gaseous YPhCl2⁻, doublet, rearranged, anion of: dichloro(phenyl)yttrium / ωB97X-D3(BJ) / shortest Y-C distance: 2.385 Å / shortest Y-Cl distance: 2.513 Å